First-principles data

[rev-vdW-DF2 with spin-orbit coupling] parallel-aligned InSe homobilayer with AbbA-BccB stacking order, stacking read from the bottom up, capitals denote anions, doped in a symmetric double-gate geometry, carrier temperature 300 K, ions clamped, steps taken as upper minus lower vacuum after extrapolating each to halfway between the outermost atomic planes (remark: the same calculation in r2SCAN+rVV10 missed its lab check): potential step ΔV at 3×10¹³ cm⁻² hole doping = -9.0 mV, potential step ΔV at 1×10¹³ cm⁻² hole doping = -9.4 mV, potential step ΔV at 0.3×10¹³ cm⁻² hole doping = -9.7 mV, Δφ at zero carrier concentration = -9.8 mV, Δφ (0.3×10¹³ electrons/cm²) = -11.0 mV, Δφ (1×10¹³ electrons/cm²) = -13.3 mV
[rev-vdW-DF2 with spin-orbit coupling] a parallel bilayer of H-MoTe2 in AbA BcB stacking, sites lettered from the bottom, anions in capitals, doped by two symmetric gates, carriers at 300 K, atoms held fixed, steps are vacuum above minus below, each extrapolated to the plane midway between the outermost atoms (remark: the same calculation in r2SCAN+rVV10 missed its lab check): potential step ΔV at 3×10¹³ cm⁻² hole doping = -16.2 mV, potential step ΔV at 1×10¹³ cm⁻² hole doping = -30.6 mV, potential step ΔV at 0.3×10¹³ cm⁻² hole doping = -47.0 mV, Δφ at zero carrier concentration = -59.3 mV, Δφ (0.3×10¹³ electrons/cm²) = -55.0 mV, Δφ (1×10¹³ electrons/cm²) = -46.5 mV
[LDA] 3-layer WSe2 slab with the stacking sequence AbA BcB CaC, stacking read from the bottom up, capitals denote anions, doped in a symmetric double-gate geometry, carrier temperature 300 K, ions clamped, steps taken as upper minus lower vacuum after extrapolating each to halfway between the outermost atomic planes (remark: the same calculation in r2SCAN+rVV10 missed its lab check): potential step ΔV at 3×10¹³ cm⁻² hole doping = -73.7 mV, potential step ΔV at 1×10¹³ cm⁻² hole doping = -111.8 mV, potential step ΔV at 0.3×10¹³ cm⁻² hole doping = -126.2 mV, Δφ at zero carrier concentration = -132.7 mV, Δφ (0.3×10¹³ electrons/cm²) = -122.7 mV, Δφ (1×10¹³ electrons/cm²) = -101.7 mV
[rev-vdW-DF2] 3-layer stack of BN in Ab Ca Ab stacking, stacking read from the bottom up, capitals denote anions, doped in a symmetric double-gate geometry, carrier temperature 300 K, ions clamped, steps taken as upper minus lower vacuum after extrapolating each to halfway between the outermost atomic planes (remark: the same calculation in r2SCAN+rVV10 missed its lab check): potential step ΔV at 3×10¹³ cm⁻² hole doping = 0.0 mV, potential step ΔV at 1×10¹³ cm⁻² hole doping = 0.0 mV, potential step ΔV at 0.3×10¹³ cm⁻² hole doping = 0.0 mV, Δφ at zero carrier concentration = 0.0 mV